Simulation summary

We ran r2SCAN-D4//ωB97X-D3(BJ) on the gas-phase dissociation PMe2(OiPr) → PMe(OiPr) + CH3 (remark: not checked against measurements) and found that its bond dissociation energy (BDE) at 0 K is 2.73 eV.
We ran r2SCAN+rVV10 with PBEsol's Born charges and ε∞ on rock-salt-structured CaO with Ca-site Be substitution (4 in 16 f.u.) (constant-strain, single-domain values at 0 K for one stress-free quasirandom P1 structure, pseudocubic axes ordered a ≤ b ≤ c) (remark: not checked against measurements) and found that its secant permittivity along b between ±1 MV/cm is 11.2, its field-induced polarization along b at 1 MV/cm is 0.90 μC cm⁻² and its W_st (1 MV/cm, E ∥ b) is 0.45 J/cm³.
When gaseous BCl2(NMe3) (name: dichloro(trimethylamine)boron) is calculated with G0W0@ωB97X-D3(BJ)//ωB97X-D3(BJ) (remark: not checked against measurements), the ionisation energy of occupied level 19, counted from the highest, degenerate levels grouped is 24.2 eV, the ionisation energy of occupied level 20, counted from the highest, degenerate levels grouped is 24.8 eV and the ionisation energy of occupied level 21, counted from the highest, degenerate levels grouped is 30.6 eV.
We ran r2SCAN+rVV10 on PH3 on β-Si3N4(0001) with 6.0 Cl and 6.0 NH per nm² (adsorbed as the whole molecule, 0.67 per square nanometre) and found that its smallest interatomic distance between non-bonded adsorbate P and surface Cl atoms is 3.54 Å and its largest P-H bond length change upon adsorption is 0.000 Å.
We ran r2SCAN + Landauer transport on Zn solute at the bcc Mo Σ13 (431)[-111] STGB (Mo-site substitution, solute areal density 3.95 nm⁻²) (remark: this method missed its lab check on pure metals' clean boundaries; may not be converged) and found that its Δγ_GB (specific resistance change from the clean GB) is 0.154 fΩ m², its area-specific resistance is 0.964 fΩ m², its R̄ is 53.3 % and its areal Landauer conductance is 0.5524 ×10¹⁵ S/m².
We ran DFT (r2SCAN) on an O atom (bonded to 2 In, 1 Ga and 1 Zn; 2.63 Å from the defect) at interstitial H (charge +1; as a hydroxyl; nearest metals Ga at 2.4 Å, In at 2.5 Å, In at 2.5 Å, Zn at 2.7 Å and Ga at 2.9 Å) in amorphous oxide with a metal composition of In:Ga:Zn = 1:3:2 (remark: such values missed their lab check; a learned potential made the glass) and found that its ¹⁷O quadrupole coupling C_Q (eQV_zz/h) is -2.71 MHz and its quadrupolar asymmetry parameter η_Q is 0.43.
We ran DFT-PBEsol on the band of the Mo-H stretch of MoH bonded to three Cl and O (one mode per cell) at the reacting site after the step O-MoCl4* + SiH4 → O-MoHCl3* + SiH3Cl (earlier: MoCl5 binds at O-H and loses Cl as HCl) on OH-terminated α-cristobalite SiO2(101) with 4.9 single Si-OH groups per nm² (A_cell = 1.6 nm²) (remark: not checked against measurements; the product may have lower forms) and found that its surface-normal component of the infrared intensity per cell is 3.8 km/mol.
We ran hybrid DFT (HSE06) on a molybdenum–vacancy defect pair (Mo_In–V_In) in bixbyite In2O3 (6-fold O-coordinated In site (mean distance 2.19 Å) and 6-fold O-coordinated In site (mean distance 2.19 Å), total magnetic moment 1 μB for q = +3 and 0 μB for q = +2) (remark: one charge is never the lowest (negative U)) and found that its (+3/+2) triple donor level above the valence band is 1.41 eV and its (+3/+2) triple donor level below the conduction band is 1.19 eV.